Simulation summary

According to HSE06+D3(BJ), Se₂Br (C2/m) has a calculated Eg of 1.11 eV.

At the WC level, InBN₂ (P3m1) shows a calculated Eg of 0.82 eV.

At the DD-r²SCANH level, Pb₂HfTiO₆ (P4/mmm) shows a calculated Eg of 2.97 eV.

According to PBEsol, MgCdZn₂O₄ (R3m) ((112̄0) in-plane biaxial strain of +2%) has a calculated Eg of 0.26 eV.

According to AM05, Hf₄Ta₄Ti₇Mn (P4̄3m) has a calculated Eg of 0.00 eV.

According to optB88-vdW, C₄H₉PO₄S (Pc) has a calculated Eg of 3.82 eV.

According to HSE06, Ti₂SiWC₄ (P3m1) has a calculated Eg of 0.00 eV.

According to r²SCAN50, WO3 (P6322) has a calculated Eg of 5.34 eV. Experimentally, WO3 (P21/c) has a band gap of 2.7 eV (n-type).